Simulation summary

[r2SCAN] Y₅Au₂In in I4/mcm: plasma frequency = 2.11 eV, root mean square (RMS) electron velocity on the Fermi surface = 1.97 ×10⁵ m/s, ρ0 × λ = 23.8 ×10⁻¹⁶ Ω m², smallest intraband plasma frequency = 2.06 eV, highest plasma frequency ωp in any direction = 2.19 eV, electrical resistivity times electron mean free path (ρ·λ) for transport along the best axis = 21.9 ×10⁻¹⁶ Ω m²
[r2SCAN] IrAl₂ in Cmcm (remark: metallic, and in good metals electrons carry most of the heat): K/μ = 1.85, vl = 5.89 km/s, transverse sound velocity = 3.30 km/s, mean sound velocity vm = 3.68 km/s, θ_Debye = 443 K, minimum lattice thermal conductivity = 1.1 W/m·K
[r²SCAN+rVV10] hexagonal zinc telluride in P6₃mc: mh* (ab plane) = 0.62 m₀, hole eff. mass (c direction) = 1.0 m₀ [measured: ZnTe (F-43m): hole mass = 0.68 m_e; ZnTe (phase not stated): hole mass = 0.6 m_e (300 K, zincblende and wurtzite not distinguished)]
[r²SCAN+rVV10] SrSnSb in Cmcm: ε1 at 633 nm = 8.9, imaginary part of the dielectric function at 633 nm = 7.7
[r2SCAN] Ba12MgAu6 in Im-3: net spin moment with SOC = 0.97 μB per formula unit
[r2SCAN] La₂PtCuGe₄ in Amm2: rigidity modulus = 48.7 GPa, Young's modulus E = 125 GPa, Poisson's ratio = 0.28, density = 8.30 g/cm^3, bulk modulus = 95.8 GPa, universal elastic anisotropy index = 0.15
[r²SCAN+rVV10] C₇H₁₃N₃O₃ in P2₁: volume per atom = 8.4 Å³/atom
[r2SCAN] Pd₃B in Pnma: ε″ (interband, 3 eV) = 12, ε″ (interband, 5 eV) = 6.6
[r2SCAN] Pd7CuSb2 in I4/mmm: average Bader charge of Pd = -0.23 e, average Bader charge of Cu = 0.30 e, average Bader charge of Sb = 0.64 e
[HSE06] ordered Ge₀.₅Si₀.₅F₃ in Fmmm: calculated band-gap energy = 5.93 eV
[r2SCAN] FeNi₅As in P4/mmm: per-atom electron population of the occupied Fe(3d) states = 6.5, barycentre of the filled part of the Fe 3d band referenced to the Fermi energy = -3.93 eV, per-atom electron population of the occupied Ni(3d) states = 8.9, barycentre of the filled part of the Ni 3d band referenced to the Fermi energy = -2.26 eV, per-atom electron population of the occupied As(4s) states = 1.6, barycentre of the filled part of the As 4s band referenced to the Fermi energy = -12.70 eV
[r2SCAN] CdSbO2Cl in P21/m: m*h (2° off [101̄]) = 1.2 m₀, mh* along b = 1.3 m₀, m*h (10° off [101]) = 2.8 m₀
[r2SCAN] K4Er(P3O9)2Cl·3H2O in P63/m: rigidity modulus = 16.5 GPa, Young's modulus E = 41.3 GPa, Poisson's ratio = 0.25, density = 2.88 g/cm^3, bulk modulus = 23.4 GPa, universal elastic anisotropy index = 1.5
[r2SCAN] Ca₂Ni₃GaAs₄ in P4̄m2: bulk resistivity times mean free path along the axis where the product is largest = 42.8 ×10⁻¹⁶ Ω m²
[HSE06] Ac₂TeSe₂ in P3̄m1: calculated band-gap energy = 2.61 eV
[r2SCAN] Nb₅PdAu₄ in P4/mmm: rigidity modulus = 72.0 GPa, Young's modulus E = 192 GPa, Poisson's ratio = 0.34, density = 13.2 g/cm^3, bulk modulus = 193 GPa, universal elastic anisotropy index = 1.3